First-principles data

LDA predicts that Fe₂PtCo [Pmmm] has a density of states within about 0.2 eV of the Fermi level of 1.543 states/eV per atom, a mean Fermi velocity of 2.122 10⁵ m/s, a spin polarisation near the Fermi level of 40.41 % and a largest spin moment on one atom of 1.976 μB.

LAK gives CaCuP [P6₃/mmc] (biaxial ε∥ = -1.5%, (0001) plane) (remark: doubtful) a density of states within about 0.2 eV of the Fermi level of 0.071 states/eV per atom.

vdW-DF-cx gives Ru₃Ni [Immm] (under 4.5 GPa pressure) a density of states within about 0.2 eV of the Fermi level of 1.125 states/eV per atom and a mean Fermi velocity of 3.446 10⁵ m/s.

PW91 predicts that MoIr [P-6m2] has a density of states within about 0.2 eV of the Fermi level of 0.807 states/eV per atom and a mean Fermi velocity of 5.643 10⁵ m/s.